First-principles data

- orthorhombic CdHg2Se2Te (space group No. 36), (100) surface, 13.2 Å film: HISS (remark: doubtful: it includes the strain energy of another functional's geometry) surface energy σ 0.15 J/m²
- tetragonal La3Al2O7 (space group No. 139), Sn incorporated on the Al sublattice (Sn_Al), 1 in 8: SevenNet-0 (machine-learned potential) ΔE_sub 6.80 eV
- tetragonal LaIr2GaGe (space group No. 129): PET-OMat-S (machine-learned potential) (remark: without LO-TO splitting) highest optical phonon frequency at Γ 262 cm⁻¹
- tetragonal Co2B (space group No. 140), (100) surface, 4.9 Å film: HSE06 (remark: doubtful: it includes the strain energy of another functional's geometry) surface energy σ 2.54 J/m²
- Y2Ga3Al3 (space group R-3m), (10-11) surface, 10.4 Å film: HSE06 density of states within about 0.2 eV of the Fermi energy 0.350 states/eV per atom
- KGeH3 (space group Pmn21), neutral H vacancy (site 2 of 2), 40-atom cell, from the pure elements: r2SCAN (remark: doubtful: it includes the strain energy of another functional's geometry) formation energy 0.89 eV
- Co2ZrSi2 (space group I4/mmm), In substituting for Co, 10% In: SCAN density of states within about 0.4 eV of the Fermi energy 0.540 states/eV per atom
- tetragonal Ag2Au2GeSb3 (space group No. 123): r2SCAN mass density 9.642 g cm⁻³, average nearest-neighbor distance ⟨dNN⟩ 2.821 angstrom, lattice parameter a 5.642 angstrom, lattice parameter c 5.668 angstrom, average bond length from Au to its 6 closest atoms 2.825 angstrom, average bond length from Ag to its 6 closest atoms 2.825 angstrom